Simulation summary

According to PBE0-D3(BJ)//ωB97X-D3(BJ), the gas-phase ion-pair formation e⁻ + YCl3(thf) → YCl3⁻ + THF⁺ + e⁻ (thf: tetrahydrofuran) (remark: not checked against measurements) has a thermochemical threshold Eth(0 K) of 9.06 eV. At the LAK on r2SCAN geometries level, an O atom (bonded to 2 Ga and 1 Zn; 2.54 Å from the defect) at an O vacancy holding one H (charge +1; as H on metal; the missing O was bonded to 3 Ga and 1 Zn; nearest metals Ga at 1.8 Å, Ga at 2.0 Å, Ga at 2.4 Å, Zn at 2.6 Å and Ga at 3.6 Å) in amorphous In-Ga-Zn oxide (In:Ga:Zn = 1:4:1) (remark: such values missed their lab check; a learned potential made the glass) shows a ¹⁷O quadrupolar coupling constant C_Q of 5.74 MHz. At the r2SCAN+rVV10//rev-vdW-DF2 level, the reaction NiCp(NO)(g) + 5 HCOOH(g) → Ni(s) + 10 CO(g) + 15/2 H2(g) + NO(g) (remark: this method missed its lab check, putting depositions too far uphill) shows a ZPE-uncorrected reaction energy (electronic energies only) of 13.51 eV, a reaction free energy at 200 °C with each gas at 1 bar of 3.13 eV, a reaction free energy at 300 °C with each gas at 1 bar of 1.39 eV and a reaction free energy at 400 °C with each gas at 1 bar of -0.36 eV. At the PBEsol on HSE06 geometries level, the Y(Hf)–Nb(Hf) center in m-HfO2 (charge +1, spin 1/2, about C1 symmetry, nucleus: Hf with 7 O at 2.06 to 2.18 Å, 2.16 Å from the atom with the most spin) shows a Voronoi atomic spin population ρ of -0.011 electrons. At the PBEsol ΔSCF on r2SCAN+rVV10 geometries level, a C atom (in C5H7O; bonded to 3 H and C; one of 2 alike) of reacted acetylacetone (enol) (split into C5H7O (on Ti), O (on Ti) and H (on Ti)) on clean Ti(0001) (areal coverage of 0.84 per square nanometer) (remark: not checked against measurements; other products may be lower) shows a core-level C 1s binding-energy shift (relative to C bonded to 3 H and C in gaseous Hacac, a mean over 2 such atoms, after adding the adsorbate-free surface's work function) of -1.74 eV. At the PBEsol on HSE06 geometries level, the Vac(N)–Be(B) center in BN (F-43m, cubic) (charge +1, spin 1/2, about C3v symmetry, nucleus: Be with 3 N at 1.60 Å, part of the defect, 2.85 Å from the atom with the most spin) shows a ⁹Be isotropic hyperfine interaction constant a of -2.28 MHz, a ⁹Be dipolar HFC constant A_dip (A∥ = A_iso + 2A_dip) of -1.54 MHz, a CQ(⁹Be) of 2.24 MHz and a Voronoi atomic spin population ρ of 0.112 electrons. According to r2SCAN+rVV10, a lone Pt adatom at a step of Ir(100) whose edge runs along a close-packed row has an E(step foot) − E(terrace) of -0.306 eV. According to PBEsol on HSE06 geometries, Ta on Ga's site in wurtzite GaN (P63mc) (charge +1, spin 1/2, about Cs symmetry, nucleus: Ga with 4 N at 1.93 to 1.97 Å, 3.19 Å from the atom with the most spin) (remark: the isotropic part lacks core polarization) has an A_iso(⁶⁹Ga) of 210 MHz and a Ga-69 dipolar hyperfine constant A_dip (A∥ = A_iso + 2A_dip) of 3.34 MHz. At the transition-state theory on HSE06//r2SCAN+rVV10 with r2SCAN+rVV10's prefactor level, a single Al adatom on monolayer WS2 under 3% of biaxial tension (remark: the same calculation in r2SCAN+rVV10 missed its lab check on barriers; the program warned about an electronic state; may depend on the cell and k-mesh) shows a jump rate per path along the easiest diffusion direction at 25 °C of 1.2e+08 s⁻¹, a jump rate per path along the easiest diffusion direction at 100 °C of 9.7e+08 s⁻¹, a jump rate per path along the easiest diffusion direction at 250 °C of 1.1e+10 s⁻¹ and a jump rate per path along the easiest diffusion direction at 400 °C of 4.1e+10 s⁻¹. According to optB88-vdW//rev-vdW-DF2, the reaction Al(dmap)(CH3)2* → Al(dmap)(CH3)* + CH3* on Al-terminated NiAl(100) (dmap: 1-dimethylamino-2-propoxide) (remark: this method puts whole depositions too far uphill) has a ΔEr (each adsorbed species calculated separately) of -0.47 eV. At the ωB97M-V//ωB97X-D3(BJ) level, the gas-phase protolysis Cu(hfac)(vtms) + H2O2 → Cu(vtms)(OOH) + Hhfac (Hhfac: hexafluoroacetylacetone (enol), hfac: hexafluoroacetylacetonate, vtms: vinyltrimethylsilane, SiC5H12) (remark: this method missed its lab check on transition metals' reaction enthalpies) shows a heat of reaction ΔH at 298 K of 121.5 kJ mol⁻¹, a reaction free energy ΔG at 100 °C and 1 bar of 108.9 kJ mol⁻¹, a reaction free energy ΔG at 200 °C and 1 bar of 105.2 kJ mol⁻¹, a reaction free energy ΔG at 300 °C and 1 bar of 101.3 kJ mol⁻¹ and a reaction free energy ΔG at 400 °C and 1 bar of 97.4 kJ mol⁻¹. At the optB88-vdW//rev-vdW-DF2 level, Al(CH3)ClI adsorbed on Al-terminated D023-ZrAl3(110) (remark: the same calculation in rev-vdW-DF2 missed its lab check; some starts fell apart, so it may be short-lived) shows an energy of adsorption (negative = exothermic) of -2.00 eV and an E_form (ref. Al(s), CH4(g), HCl(g), HI(g), H2(g)) of -3.64 eV. According to LAK on r2SCAN geometries, an O atom (bonded to 1 In and 2 Ga; 2.97 Å from the defect) at an O vacancy (charge +2; the missing O was bonded to 2 In and 1 Ga; nearest metals Ga at 2.1 Å, In at 2.2 Å, In at 2.4 Å, Ga at 2.9 Å and Ga at 3.4 Å) in amorphous InGaO_x (In/Ga = 1/2) (remark: such values missed their lab check; a learned potential made the glass) has a ¹⁷O quadrupolar coupling constant C_Q of 5.57 MHz. According to r²SCAN, an O-vacancy center near the interface of a nitrided SiO2 gate dielectric on polar-oriented 4H-SiC (0.6 Å into the amorphous SiO2 from interface 2, the C face, (000-1), of 4H-SiC against nitrided SiO2, total charge 0, reaction: Si-C + H2 → Si-H + H-C) (remark: one path at one site in one model; may include a change elsewhere in the stack; not checked against measurements) has a reverse activation energy of 2.38 eV. At the r2SCAN on HSE06 geometries level, the F(i)–B(Ge) center in zinc-blende SiGe (an ordered alloy, charge -1, spin 1/2, about Cs symmetry, nucleus: Ge with 4 Si at 2.40 to 2.41 Å, 3.25 Å from the atom with the most spin) (remark: this charge is never the stable one; probably depends on the cell's size) shows a Voronoi atomic spin population ρ of 0.017 electrons. At the r2SCAN+rVV10 level, a C atom (bonded to 3 H and C; 1.6 Å above the adsorbate-free surface's top heavy atom) of intact adsorbed acetylacetone (enol) on hydroxylated α-Al2O3(1-102), with 4.1 terminal OH and 4.1 bridging OH per nm² (coverage 0.82 per nm²) (remark: at best metastable, as a reacted form is lower) shows a carbon–hydrogen bond length of 1.09 Å and a C-C bond distance of 1.49 Å.